{"formula": "Ru", "sg": "P63/mmc", "case": "Al-C pair (Al on Ru's site and interstitial C), 96-site supercell, 4.51 Å apart, sharing 1 host neighbour, C beside 6 Ru", "xc": "DFT-r2SCAN", "minimum C-Ru distance [Å]": 1.97}
{"formula": "C solute at the 52.2° asymmetric Σ75 (3 -4 0)/(2 -11 10) boundary in RuAl (CsCl structure)", "case": "lowest arrangement found, 3.0 solute atoms per nm²", "xc": "DFT-r2SCAN", "remark": "the solute changed the boundary's structure", "minimum C-Ru distance [Å]": 1.94, "mean net atomic charge of the C solutes from Bader analysis [e]": -1.17, "mean Voronoi cell volume of solute C [Å3]": 8.9}